DFT results

Cu2USr2S5 (C2/m, monoclinic) by PET-OMat-S+D3(BJ) (machine-learned potential) => formation enthalpy -1.48 eV per atom
CsCl-type cobalt monosilicide, substitutional Al on the Co site, site fraction 1/16 by DFT (PBEsol) => N(E) within ~0.4 eV of E_F 0.796 states/eV per atom, spin polarisation near the Fermi level -9.72 %, total spin moment m_s of the cell 2.169 μ_B, highest spin moment of any atom 0.163 μ_B